Calculated properties

Au3Ba2GaIn4 (P-4m2) / GGA-PBEsol / mean atomic volume: 25.6 Å^3/atom